DFT results

Pm-3n Nb3Sn(111) on P-3m1 Ge2Sb2Te5(0001) was studied in r²SCAN+rVV10, where its shortest distance across the interface equals 2.83 angstrom and its interface dipole equals -0.421 eV.

Within r2SCAN, the (100) surface of CdZn4S5 (I-4) is found to have a surface energy σ of 0.70 J/m2.

Within r²SCAN+rVV10, a GaAs(100)/monoclinic Al2O3(100) junction is found to have a work of separation of 0.507 J/m2, a shortest distance across the interface of 2.12 angstrom and an interface dipole of 0.988 eV.

Within r²SCAN+rVV10 with HSE06 band edges, the WTe2/MoSe2 vdW heterojunction is found to have a ΔEc (WTe2 relative to MoSe2) of 0.171 eV.